Computed values

Task: estimate the HSE06 result for CoNi2(100) [#15] (8.0 Å film) (remark: doubtful: it includes the strain energy of another functional's geometry).
Answer: specific surface energy 1.64 J m⁻²

Q: What does r2SCAN+SOC give for the (11-20) surface of La2YSc [R3m] (7.0 Å film)?
A: The electron work function is 2.81 eV.

Task: estimate the SG4 result for the point defect V_Sr^0 in Al3AuSr2Zn4 [#115] (40-atom cell).
Answer: DOS within ~0.4 eV of E_F 0.433 states/eV per atom

Q: What does HISS give for O4ScY(010) [#8] (8.9 Å film)?
A: The ionization potential (IP) is 5.69 eV.

Q: What does HSE06 give for the point defect Ta_Zr in WC-type TeZr (1 in 18)?
A: The DOS within ~0.4 eV of E_F is 0.247 states/eV per atom.

Task: estimate the PBEsol result for CoFe2Mn2 [#160].
Answer: K_0 310 GPa

Q: What does PBEsol give for a slab model of the (101) surface of CuIrRu (about 10 Å thick, with Rh for the outermost Cu)?
A: The mean NN distance is 2.546 Å, the thickness between the outermost atoms is 9.297 Å and the distance from a substituted site to the nearest host atom in the film is 2.514 Å.

Task: estimate the WC result for La substituting for Ba in BaAg2Sb2 [Cmme] (1 in 6).
Answer: DOS within ~0.4 eV of E_F 0.278 states/eV per atom

Q: What does r2SCAN give for CdDy [#221]?
A: The V/N is 26.7 Å^3/atom.

Q: What does r2SCAN give for the point defect Al_Co (next to 8 Co, 2 Mo and 2 Ti) in Co6MoTi [#123] (1 in 24)?
A: The DOS within ~0.4 eV of E_F is 0.790 states/eV per atom.

Task: estimate the HSE06 result for Al6Co2NiRh3 [#71].
Answer: V/N 12.3 Å^3/atom

Q: What does LDA+SOC give for Mg substituting for Zn in UNi4Zn [F-43m] (1 in 4)?
A: The DOS within ~0.4 eV of E_F is 1.301 states/eV per atom.

Q: What does mBEEF give for a neutral Se vacancy (site 2 of 2) in Sc4BiAsSe2 [P2/m] (32-atom cell)?
A: The DOS within ~0.4 eV of E_F is 0.482 states/eV per atom.

Task: estimate the vdW-DF3-opt2 result for AgCuGe2La(100) [#119] (4.3 Å film).
Answer: electron work function 4.03 eV

Task: estimate the PBEsol result for a (001) film of CsHg2GaSe4 (about 9 Å thick (on the ordered crystal's own axes), with Zn for the outermost Hg).
Answer: electron affinity χ 3.96 eV

Q: What does PBEsol give for AuNi3Sn3 [#8]?
A: The K_0 is 121 GPa.

Q: What does LDA give for Cs6AgAuO2 [P-6m2]?
A: The conduction-band effective mass is 0.56 mₑ.

Q: What does r2SCAN give for a slab model of the (100) surface of AuBaNiSn2 (about 9 Å thick (on the ordered crystal's own axes), with In for the outermost Sn)?
A: The electron work function is 3.43 eV.

Q: What does r2SCAN+SOC give for Zr5TiNbBi [Amm2]?
A: The V/N is 21.9 Å^3/atom.

Task: estimate the HSE06 result for Nb substituting for Se in MgSeO4 [I-4] (1 in 8) (remark: doubtful: the cells may be in different spin or electronic states, so their differences needn't come from the stated change).
Answer: calculated largest gap near E_F 4.954 eV and calculated gap between the highest occupied and lowest unoccupied levels 0.000 eV

Q: What does HISS give for Tm2Ni2Al [Immm]?
A: The DOS within ~0.2 eV of E_F is 0.424 states/eV per atom, the spin polarization near E_F is 1.98 % and the largest local magnetic moment (spin contribution) is 2.008 Bohr magnetons.

Task: estimate the evGW@r2SCAN result for CsTlO2 [C2/m].
Answer: calculated E_g 2.27 eV

Q: What does r2SCAN give for Hf substituting for Ta (site 1 of 2) in Ta3Mo13 [Amm2] (1 in 6)?
A: The substitution energy is 0.33 eV.

Q: What does BEEF-vdW give for Cu2Hf5W [#69]?
A: The DOS within ~0.4 eV of E_F is 0.984 states/eV per atom.